Computed values

## Ba2TaTiO6 (P4/mmm)
HSE06 results
remark: without LO-TO splitting
maximum zone-center phonon frequency (no LO-TO splitting): 601 cm^-1

## C2H6N10S2 (P-1), at 3 GPa
rVV10 results
remark: without LO-TO splitting
maximum zone-center phonon frequency (no LO-TO splitting): 3078 cm^-1

## Hf3Fe4In (R-3m)
MACE-MPA-0 (machine-learned potential) results
remark: without LO-TO splitting
maximum zone-center phonon frequency (no LO-TO splitting): 218 cm^-1

## LiAg2InCl6 (R3)
PET-MAD-S 1.6 (machine-learned potential) results
remark: without LO-TO splitting
maximum zone-center phonon frequency (no LO-TO splitting): 278 cm^-1

## SbIn3O6 (P21/m)
SevenNet-l3i5+D3(BJ) (machine-learned potential) results
remark: without LO-TO splitting
maximum zone-center phonon frequency (no LO-TO splitting): 609 cm^-1

## Ba2CaSb2 (P-3m1)
LDA results
remark: without LO-TO splitting
maximum zone-center phonon frequency (no LO-TO splitting): 132 cm^-1

## Ce4PdPtN4 (Cmmm)
PET-OMat-S (machine-learned potential) results
remark: without LO-TO splitting
maximum zone-center phonon frequency (no LO-TO splitting): 567 cm^-1

## Mg2PdAl (P6_3/mmc)
HISS results
remark: without LO-TO splitting
maximum zone-center phonon frequency (no LO-TO splitting): 321 cm^-1

## Ba2VInAl2S8 (P-42m)
PBEsol results
remark: without LO-TO splitting
maximum zone-center phonon frequency (no LO-TO splitting): 461 cm^-1

## Co2Ag2CuNi (C2/m)
PBEsol results
remark: without LO-TO splitting
maximum zone-center phonon frequency (no LO-TO splitting): 275 cm^-1

## Cs2CdSi (Cmcm)
PET-OMat-S (machine-learned potential) results
remark: without LO-TO splitting
maximum zone-center phonon frequency (no LO-TO splitting): 273 cm^-1

## WZnAl2 (I4/mmm)
PET-OMAD-S (machine-learned potential) results
remark: without LO-TO splitting
maximum zone-center phonon frequency (no LO-TO splitting): 379 cm^-1

## Ca3NiN2O (P4/mmm)
SevenNet-l3i5 (machine-learned potential) results
remark: not the ground state; without LO-TO splitting
maximum zone-center phonon frequency (no LO-TO splitting): 691 cm^-1

## NpS (neptunium monosulfide) (Fm-3m), (001) plane strained biaxially by +2.4%, remaining dimensions unchanged
PBEsol results
remark: without LO-TO splitting
maximum zone-center phonon frequency (no LO-TO splitting): 311 cm^-1

## Cr2MoNb2N5 (P1)
PET-OMat-S (machine-learned potential) results
remark: without LO-TO splitting
maximum zone-center phonon frequency (no LO-TO splitting): 628 cm^-1

## ZrSnS2Se2 (Cm)
PET-MAD-S 1.6 (machine-learned potential) results
remark: without LO-TO splitting
maximum zone-center phonon frequency (no LO-TO splitting): 321 cm^-1

## Cu2N2C2SO (Pm)
SevenNet-l3i5+D3(BJ) (machine-learned potential) results
remark: doubtful: it relaxed to a cell whose proportions differ from the given one's by over 8%; without LO-TO splitting
maximum zone-center phonon frequency (no LO-TO splitting): 2191 cm^-1

## Fe5AlSi4 (P4/mmm)
PET-OMat-S (machine-learned potential) results
remark: without LO-TO splitting
maximum zone-center phonon frequency (no LO-TO splitting): 478 cm^-1

## YGeTaO6 (P-31c)
SevenNet-l3i5 (machine-learned potential) results
remark: without LO-TO splitting
maximum zone-center phonon frequency (no LO-TO splitting): 723 cm^-1

## Ta3Pd (Cmcm)
PBEsol results
remark: without LO-TO splitting
maximum zone-center phonon frequency (no LO-TO splitting): 193 cm^-1

## Y3As2 (R-3m)
LDA results
remark: without LO-TO splitting
maximum zone-center phonon frequency (no LO-TO splitting): 220 cm^-1

## V7Ag (Im-3m)
PBEsol results
remark: without LO-TO splitting
maximum zone-center phonon frequency (no LO-TO splitting): 317 cm^-1

## Ru2Co2Cu (I4mm)
r2SCAN results
remark: doubtful; without LO-TO splitting
maximum zone-center phonon frequency (no LO-TO splitting): 260 cm^-1

## PbGeP2 (I-42d)
PET-MAD-S 1.6 (machine-learned potential) results
remark: without LO-TO splitting
maximum zone-center phonon frequency (no LO-TO splitting): 371 cm^-1